Simulation summary

* ReSi (P213): PBEsol calculated band gap 0.00 eV [expt.: band gap 0 eV (FeSi type, a metal, no gap)]
* greenockite (CdS), under biaxial strain of +1% in the (0001) plane: PBEsol minimum optical phonon frequency ω_min at the Γ point (imaginary modes negative) 44.92 1/cm, lattice thermal conductivity (κ_xx + κ_yy + κ_zz)/3 at 300 K 14.46 W/(m·K), κ_L perpendicular to c at 300 K 14.52 W/(m·K), lattice thermal conductivity parallel to c (300 K) 14.35 W/(m·K), average lattice thermal conductivity of the isotopically pure crystal at 300 K 15.21 W/(m·K) [expt.: unstrained CdS (greenockite, P63mc): thermal conductivity 14 W/(m K) (in the basal plane); unstrained CdS (wurtzite, P63mc): thermal conductivity 0.16 W/(cm K) (298 K), thermal conductivity 0.2 W/(cm K) (along c)]
* Ta2RuAg (I4/mmm): BLYP volume per atom 17.2 Å³ per atom
* CaRu2P2 (I4/mmm): PBEsol (remark: without LO-TO splitting) top zone-centre optical mode 392 1/cm